Calculated properties

Al3Ga3S6TeSe2 [Cm, #8]
functional: DFT (PBEsol)
electron effective mass: 0.21 mₑ

Li3PTe2Se2 [Pc]
functional: SOGGA
electron effective mass: 0.58 mₑ

copper niobium oxide (CuNbO3) [R-3, #148]
functional: HSE06 hybrid DFT
remark: doubtful
electron effective mass: 2.16 mₑ

Ba2AlSiP [P21/m, #11]
functional: r2SCAN meta-GGA
electron effective mass: 0.42 mₑ

Co4Se4Br3Cl [P1]
functional: DFT-LDA
electron effective mass: 0.48 mₑ

Ag3PO3 [R3c]
functional: DFT (PBEsol)
electron effective mass: 0.54 mₑ

indium aluminum gallium phosphide (In3AlGaP5) [Pm, #6]
functional: r2SCAN meta-GGA
electron effective mass: 0.16 mₑ

lithium palladium zinc oxide (Li2PdZnO4) [P2/m, #10]
functional: HSEsol
remark: doubtful
electron effective mass: 1.21 mₑ